Formula & Case & Theory & Remark & Infrared intensity (per cell, field normal to the surface) [km/mol] \\
\hline
low-cristobalite SiO$_{2}$(101) (single-silanol coverage: 4.9 nm⁻²) & band of the O-H stretch of OH bonded to Ir and Si (one mode per cell) at the reacting site after the step O-H* + Ir(EtCp)(cod) → O-Ir(cod)* + EtCpH (cod = 1,5-cyclooctadiene), 1.6 nm² per periodic cell & rev-vdW-DF2 & not checked against measurements; the product may have lower forms & 16 \\